Simulation summary

With HSE12, we obtain for ZnPd$_6$Ta (P4/mmm, no. 123) a DOS near E$_F$ (about ±0.4 eV) of 0.210 states/eV per atom.
Calculations on substitutional Au on the Pt site (AuPt) in PtScGe (Pnma, no. 62) (1 in every 8 substituted) with r2SCAN+rVV10 yield a DOS near E$_F$ (about ±0.4 eV) of 0.361 states/eV per atom.
Calculations on W2B (I4/mcm) with BEEF-vdW yield a DOS near E$_F$ (about ±0.4 eV) of 0.541 states/eV per atom.
With r2SCAN meta-GGA, we obtain for CsNiBr3 (P63/mmc) a total magnetic moment per atom of 0.4 μB per atom.
Calculations on ordered Mg$_{0.25}$Cd$_{0.75}$Se$_{0.5}$Te$_{0.5}$ (Cm, no. 8) with HSE06 hybrid DFT yield a theoretical electronic band gap of 1.7 eV.
Calculations on a neutral Zn vacancy (VZn) in AlInZn$_3$Se$_6$ (R3, no. 146) (33-atom supercell, referenced to the pure elements) with HSE06 hybrid DFT yield a formation energy E$_f$ of 2.6 eV.
With r2SCAN meta-GGA, we obtain for the (1 0 0) surface of PdCoCaGe$_2$ (I$\bar{4}$m2, no. 119) (slab thickness = 8.1 Å) a DOS near E$_F$ (about ±0.2 eV) of 0.584 states/eV per atom, a spin polarization ratio near the Fermi energy of -6.66 % and a maximum spin magnetic moment on a single atom of 1.143 Bohr magnetons.
With HSE06 hybrid DFT, we obtain for ordered AgInS$_{0.5}$TeSe$_{0.5}$ (C2, no. 5) a theoretical electronic band gap of 1.1 eV.
Calculations on substitutional Pt on the Au site (PtAu) (site 2 of 3) in Au$_6$Si (P4/mmm, no. 123) (1 in every 24 substituted) with HSE06 hybrid DFT yield a substitutional energy of 0.2 eV.
Calculations on the (1 0 0) surface of Sr$_3$AsBi (Pmmn, no. 59) (slab thickness = 7.2 Å) with r2SCAN meta-GGA yield a theoretical direct band gap of 0.282 eV.
With r2SCAN+SOC, we obtain for Pd substituting for Bi in Y2BiO2 (I4/mmm) (1 in 5) (remark: doubtful: it includes the strain energy of another functional's geometry) a substitutional energy of 1.0 eV.
Calculations on the (0 0 1) surface of Co$_2$Mn$_3$ (C2/c, no. 15) (slab thickness = 8.7 Å) with DFT-LDA (remark: doubtful) yield a total magnetic moment per atom of 0.8 μB per atom.
With HSE12, we obtain for the (11$\bar{2}$0) surface of CaRbCO$_3$F (P$\bar{6}$m2, no. 187) (slab thickness = 5.1 Å) an electron affinity of 1.2 eV.
Calculations on a neutral Sn vacancy (VSn) in SnGe$_5$Se$_5$Te (P3m1, no. 156) (48-atom supercell, referenced to the pure elements) with GGA-PBEsol yield a formation energy E$_f$ of 0.7 eV.
Calculations on ordered Cs$_{0.2}$Rb$_{0.8}$F (C2/m, no. 12) with HSE06 hybrid DFT yield a theoretical widest gap in the density of states around E$_F$ of 7.394 eV and a theoretical electronic gap between occupied and empty levels of 7.394 eV.
With HSE12, we obtain for the (1 0 0) surface of Ni$_2$TbB$_2$C (I4/mmm, no. 139) (slab thickness = 5.2 Å) a DOS near E$_F$ (about ±0.2 eV) of 0.289 states/eV per atom, a spin polarization ratio near the Fermi energy of 10.61 % and a maximum spin magnetic moment on a single atom of 6.057 Bohr magnetons.
With DFT-LDA, we obtain for substitutional Al on the Cd site (AlCd) in CdAgCsTe$_2$ (I$\bar{4}$m2, no. 119) (1 in every 5 substituted) (remark: doubtful: it includes the strain energy of another functional's geometry) a substitutional energy of 0.7 eV.
Calculations on InGaAl2S4Se2 (Cm) with MS1 yield an electron effective mass m* of 0.34 m0.
With r2SCAN meta-GGA, we obtain for the (11$\bar{2}$0) surface of wurtzite MgS (slab thickness = 6.0 Å) an electron affinity of 2.6 eV.
Calculations on the (0 0 1) surface of RuMgO$_4$ (P2$_1$/c, no. 14) (slab thickness = 10.0 Å) with GGA-PBEsol yield a DOS near E$_F$ (about ±0.2 eV) of 0.798 states/eV per atom.
Calculations on a neutral Pd vacancy (VPd) (site 3 of 4) in Pd$_9$MnCa$_2$ (P4/mmm, no. 123) (24-atom supercell, referenced to the pure elements) with DFT-LDA (remark: doubtful: it includes the strain energy of another functional's geometry) yield a formation energy E$_f$ of 1.3 eV.
Calculations on the (0 1 0) surface of AlCs$_6$Sb$_3$ (P2$_1$/m, no. 11) (slab thickness = 12.9 Å) with BEEF-vdW yield an electron affinity of 2.5 eV.
Calculations on the (1 0 0) surface of CuTiSb (I4/mmm, no. 139) (slab thickness = 11.6 Å) with GGA-PBEsol yield an E$_{vac}$ − E$_F$ of 4.4 eV.
With HSE06 hybrid DFT, we obtain for the (0 0 1) surface of SnVS$_4$ (P2$_1$/c, no. 14) (slab thickness = 6.2 Å) an ionization potential (IP) of 6.1 eV.